We ran PBEsol on tetragonal CsRbCaH4 (I4mm) and found that its ΘD (elastic) is 243.3 K.
When In2AlBAs4 (Amm2) is calculated with PBEsol, the ΘD (elastic) is 303.7 K.